{"formula": "ZnO(10-10)–Ni2P interface", "xc": "r²SCAN with HSE06 band edges", "remark": "this method failed its lab check", "electron barrier [eV]": 0.27, "hole barrier [eV]": 2.23}
{"formula": "InGaAs2(001)–Yb3Ge5 interface", "xc": "r²SCAN with HSE06 band edges", "remark": "this method failed a lab check: a barrier's change between two contacts on one III–V crystal; this method failed a lab check: a barrier's change between two nitrides or other such compounds on Si or Ge", "electron barrier [eV]": -0.48, "hole barrier [eV]": 0.99}
{"formula": "Ta(111)–1L α-In2Se3 (tetrahedral In down) interface", "xc": "r²SCAN+rVV10 with HSE06 band edges", "remark": "the sheet didn't stay whole; this method failed a lab check: a barrier's change between two contacts, against spectra", "electron barrier [eV]": -0.111, "hole barrier [eV]": 1.649}
{"formula": "1T-TaSe2–1L InSe interface", "xc": "r²SCAN+rVV10 with HSE06 band edges", "remark": "this method failed a lab check: a barrier's change between two contacts, against spectra", "electron barrier [eV]": 0.76, "hole barrier [eV]": 1.652}
{"formula": "AlGaN2(0001)–Au5Sn interface", "xc": "r²SCAN with HSE06 band edges", "remark": "this method failed its lab check", "electron barrier [eV]": 1.60, "hole barrier [eV]": 2.58}
{"formula": "Ni3Si(110)/CuInTe2(110) stack", "xc": "r²SCAN+rVV10 with HSE06 band edges", "remark": "this method failed a lab check: a barrier's change between two metals on one substrate", "electron barrier [eV]": 0.31, "hole barrier [eV]": 0.52}
{"formula": "MgCu2(111)/HfS2(0001) stack", "xc": "r²SCAN+rVV10 with HSE06 band edges", "remark": "this method failed a lab check: a barrier's change between two metals on one substrate", "electron barrier [eV]": 0.23, "hole barrier [eV]": 1.62}
{"formula": "InP(110)–Rh interface", "xc": "r²SCAN with HSE06 band edges", "remark": "this method failed a lab check: a barrier's change between two contacts on one III–V crystal; this method failed a lab check: a barrier's change between two nitrides or other such compounds on Si or Ge", "electron barrier [eV]": 0.36, "hole barrier [eV]": 0.98, "experiment": "Rh on InP: Schottky barrier for holes = 0.82 eV ((100) face, p-type, in hydrogen atmosphere)"}
{"formula": "Ge(111)–Rh interface", "xc": "r²SCAN with HSE06 band edges", "electron barrier [eV]": 0.66, "hole barrier [eV]": -0.01, "experiment": "Rh on Ge: Schottky barrier for electrons = 0.4 eV (300 K, n-type, highest reported value)"}
{"formula": "Pm-3m TmMg(100) on I4/mmm Nd2O2Te(102)", "xc": "r²SCAN+rVV10 with HSE06 band edges", "remark": "this method failed a lab check: a barrier's change between two metals on one substrate; 4f levels left out", "electron barrier [eV]": 0.14, "hole barrier [eV]": 2.03}
{"formula": "AlGaN2(0001)–NbPd3 interface", "xc": "r²SCAN with HSE06 band edges", "remark": "this method failed its lab check", "electron barrier [eV]": 1.62, "hole barrier [eV]": 2.57}
{"formula": "c-BN(001)–VNi2Ga interface", "xc": "r²SCAN with HSE06 band edges", "remark": "this method failed its lab check", "electron barrier [eV]": 3.28, "hole barrier [eV]": 2.50}
{"formula": "AlGaAs2(001)–V3Pd interface", "xc": "r²SCAN with HSE06 band edges", "remark": "this method failed its lab check", "electron barrier [eV]": 0.88, "hole barrier [eV]": 0.86}
{"formula": "Pt6Si5(001)/BaBiO3(001) stack", "xc": "r²SCAN+rVV10 with HSE06 band edges", "remark": "this method failed a lab check: a barrier's change between two metals on one substrate", "electron barrier [eV]": 0.28, "hole barrier [eV]": 0.31}
{"formula": "GaN(000-1)–ZrGe2 interface", "xc": "r²SCAN with HSE06 band edges", "remark": "this method failed its lab check", "electron barrier [eV]": 1.32, "hole barrier [eV]": 1.83}
{"formula": "R-3m Bi(01-12) on R-3m AgInO2(01-12)", "xc": "r²SCAN+rVV10 with HSE06 band edges", "remark": "this method failed a lab check: a barrier's change between two metals on one substrate", "electron barrier [eV]": -0.10, "hole barrier [eV]": 1.72}